Computed values

* WReSe3Te [P3m1]: r2SCAN+D3(BJ) ρ 9.451 g/cm^3, average nearest-neighbor distance ⟨d_NN⟩ 2.569 Å, lattice parameter a 3.351 Å, cell parameter along the c axis 26.54 Å, avg. NN distance at the Re site (6 neighbors) 2.600 Å
* GeIr3Pd3Si2 [P-6]: r2SCAN ρ 13.11 g/cm^3, average nearest-neighbor distance ⟨d_NN⟩ 2.442 Å, lattice parameter a 6.343 Å, cell parameter along the c axis 3.724 Å, avg. NN distance at the Ir site (4 neighbors) 2.434 Å
* Al2Sr [P6/mmm]: PBEsol ρ 3.056 g/cm^3, average nearest-neighbor distance ⟨d_NN⟩ 2.909 Å, lattice parameter a 4.627 Å, avg. NN distance at the Al site (3 neighbors) 2.672 Å [experiment: Al2Sr (orthorhombic, Imma): density = 3.12 g/cm³]
* Al3AuCuNiY3 [P-6]: r2SCAN ρ 6.351 g/cm^3, average nearest-neighbor distance ⟨d_NN⟩ 2.726 Å, lattice parameter a 7.062 Å, cell parameter along the c axis 4.037 Å, avg. NN distance at the Au site (9 neighbors) 2.923 Å
* Cl6CsV [R-3]: r2SCAN ρ 2.934 g/cm^3, average nearest-neighbor distance ⟨d_NN⟩ 2.435 Å, lattice parameter a 9.380 Å, cell parameter along the c axis 8.837 Å, avg. NN distance at the Cs site (12 neighbors) 3.661 Å
* KSbS [P21/m]: r2SCAN ρ 3.033 g/cm^3, average nearest-neighbor distance ⟨d_NN⟩ 2.626 Å, lattice parameter a 6.357 Å, lattice parameter b 4.432 Å, cell parameter along the c axis 7.577 Å, angle between the a and c axes of the conventional cell 98.31 deg
* MgZn3Se3Te [Pmm2]: HSE06 ρ 4.783 g/cm^3, average nearest-neighbor distance ⟨d_NN⟩ 2.521 Å, lattice parameter a 4.159 Å, lattice parameter b 4.160 Å, cell parameter along the c axis 11.74 Å, avg. NN distance at the Mg site (4 neighbors) 2.570 Å
* HfN2SeZr [C2/m]: HSE06 ρ 8.308 g/cm^3, average nearest-neighbor distance ⟨d_NN⟩ 2.286 Å, lattice parameter a 14.67 Å, lattice parameter b 3.622 Å, cell parameter along the c axis 6.270 Å, angle between the a and c axes of the conventional cell 115.3 deg